DFT results

gaseous Ru(CO)2(N2)⁺, doublet, cation of: dicarbonyl(dinitrogen)ruthenium | ωB97X-D3(BJ) | zero-point energy: 0.679 eV | lowest harmonic wavenumber: 79 cm-1 | highest harmonic wavenumber: 2492 cm-1
gaseous Mo(dmae)⁺, quintet, cation of: (2-dimethylaminoethoxo)molybdenum | ωB97X-D3(BJ) | zero-point energy: 3.992 eV
gaseous ZrCl3(NEt2), name: trichloro(diethylamido)zirconium | ωB97X-D3(BJ) | zero-point energy: 3.908 eV
gaseous SnCl(OH), name: chloro(hydroxo)tin | ωB97X-D3(BJ) | zero-point energy: 0.387 eV
gaseous Al(SiMe3)Cl⁺, singlet, rearranged, cation of: chloro(trimethylsilyl)aluminium | ωB97X-D3(BJ) | zero-point energy: 3.097 eV
gaseous CoCl(OH)⁻, triplet, anion of: chloro(hydroxo)cobalt | ωB97X-D3(BJ) | zero-point energy: 0.349 eV
gaseous CoF(CO)2, name: dicarbonylfluorocobalt | ωB97X-D3(BJ) | zero-point energy: 0.458 eV | lowest harmonic wavenumber: 62 cm-1 | highest harmonic wavenumber: 2224 cm-1
gaseous SnCl3(OAc), name: (acetato)trichlorotin | ωB97X-D3(BJ) | zero-point energy: 1.521 eV
gaseous SnMeF3⁻, doublet, anion of: trifluoro(methyl)tin | ωB97X-D3(BJ) | zero-point energy: 1.093 eV | lowest harmonic wavenumber: 60 cm-1 | highest harmonic wavenumber: 3166 cm-1
gaseous TaCl5(CO), name: carbonylpentachlorotantalum | ωB97X-D3(BJ) | zero-point energy: 0.392 eV | lowest harmonic wavenumber: 65 cm-1 | highest harmonic wavenumber: 2311 cm-1
gaseous MoCl4(PMe3)2⁺, doublet, cation of: tetrachlorobis(trimethylphosphine)molybdenum | ωB97X-D3(BJ) | zero-point energy: 6.503 eV
gaseous RuCl2(CO)4⁻, doublet, in loosely held pieces, anion of: tetracarbonyldichlororuthenium | ωB97X-D3(BJ) | zero-point energy: 0.889 eV
gaseous PH(NHMe)2⁺, doublet, cation of: bis(methylamino)phosphine | ωB97X-D3(BJ) | zero-point energy: 3.274 eV
gaseous Ga(tBu)3⁺, doublet, cation of: tris(tert-butyl)gallium | ωB97X-D3(BJ) | zero-point energy: 9.929 eV
gaseous FeCpCl(CO)⁻, quartet, anion of: carbonylchloro(cyclopentadienyl)iron | ωB97X-D3(BJ) (remark: a ground state's spin is unsure) | zero-point energy: 2.478 eV
gaseous Ta(SiH3)Cl4⁻, doublet, anion of: tetrachloro(silyl)tantalum | ωB97X-D3(BJ) | zero-point energy: 0.783 eV
gaseous AlMe2(SH), name: dimethyl(sulfanyl)aluminium | ωB97X-D3(BJ) | zero-point energy: 2.209 eV
gaseous SbH2(iPr), name: dihydrido(isopropyl)antimony | ωB97X-D3(BJ) | zero-point energy: 2.939 eV
gaseous CuCl(PMe3)⁻, doublet, anion of: chloro(trimethylphosphine)copper | ωB97X-D3(BJ) (remark: the ion is at best metastable) | zero-point energy: 3.136 eV
gaseous Zn(OH)2, name: dihydroxozinc | ωB97X-D3(BJ) | zero-point energy: 0.699 eV | lowest harmonic wavenumber: 157 cm-1 | highest harmonic wavenumber: 3917 cm-1
gaseous Co(acac)2, name: bis(acetylacetonato)cobalt | ωB97X-D3(BJ) | zero-point energy: 6.182 eV
gaseous Sn(dmamp)2⁺, doublet, cation of: bis(1-dimethylamino-2-methyl-2-propoxo)tin | ωB97X-D3(BJ) | zero-point energy: 11.037 eV
gaseous RuCpMe(CO)2⁺, doublet, cation of: dicarbonyl(cyclopentadienyl)(methyl)ruthenium | ωB97X-D3(BJ) | zero-point energy: 3.833 eV
gaseous HfF4(OH2)⁺, doublet, in loosely held pieces, cation of: aquatetrafluorohafnium | ωB97X-D3(BJ) (remark: DFT may falsely share the charge between the ion's pieces) | zero-point energy: 0.732 eV | lowest harmonic wavenumber: 25 cm-1 | highest harmonic wavenumber: 3589 cm-1